When Cd2HgS3 (space group P3m1, #156) is calculated with r²SCAN, the elastic constant C33 is 91.89 GPa, the elastic constant C44 is 14.06 GPa, the ν (Hill average) is 0.375, the polycrystalline longitudinal elastic wave velocity vl is 3.810 km s⁻¹, the speed of sound (shear waves, polycrystal) is 1.705 km s⁻¹ and the elastic-constant Debye temperature TD is 194.0 K.